The (110) surface of RuRhZnSn [F-43m] (ending in RuRhZnSn over RuRhZnSn) was studied in r2SCAN, where its work function equals 4.65 eV.

the LuNi<sub>2</sub>O<sub>4</sub> (111) surface [Fd-3m, cubic] (outermost layer half a plane of Ni, subsurface O) was studied in r2SCAN, where its work function equals 4.77 eV.

the CrWN<sub>2</sub> (001) surface [Amm2, orthorhombic] (outermost layer 2 N, subsurface Cr) was studied in r2SCAN, where its work function equals 4.52 eV.

Within r2SCAN+rVV10, the AgCuPSe<sub>4</sub> (101) surface [I-4, tetragonal] (outermost layer half a plane of Se, subsurface Se and Cu) is found to have a work function of 5.36 eV.

Within r2SCAN, the (103) surface plane of NbN (niobium mononitride) [I4<sub>1</sub>md, tetragonal] (outermost layer N, subsurface NbN) is found to have a work function of 3.96 eV. Experimentally, NbN (phase not stated) has a work function of 3.92 eV.

The (100) surface of ScZr2 [Cmcm] (ending in Zr over Zr) was studied in r2SCAN, where its work function equals 3.16 eV.

The (010) surface of Y3Ir [Pnma] (ending in Y over YIr) was studied in r2SCAN, where its work function equals 2.88 eV.

the Eu<sub>2</sub>CdAs<sub>2</sub> (001) surface [Cmc2<sub>1</sub>, orthorhombic] (outermost layer half a plane of Eu, subsurface Eu and As) was studied in r2SCAN+rVV10, where its work function equals 2.25 eV.

Within r2SCAN, the Co<sub>3</sub>FeS<sub>4</sub> (110) surface [P-43m, cubic] (outermost layer half a plane of Co<sub>2</sub>S<sub>2</sub>, subsurface CoFeS<sub>2</sub>) is found to have a work function of 5.49 eV.

the MnNbVSe<sub>4</sub> (20-1) surface [Cm, monoclinic] (outermost layer Se, subsurface Se and V) was studied in r2SCAN, where its work function equals 4.99 eV.

the SrPdGe<sub>2</sub>Si (101) surface [I4mm, tetragonal] (outermost layer Sr, subsurface Ge) was studied in r2SCAN, where its work function equals 2.26 eV.

Within r2SCAN, the (100) surface of σ-Ta2Al [P42/mnm] (ending in Al over 2 Ta) is found to have a work function of 4.49 eV.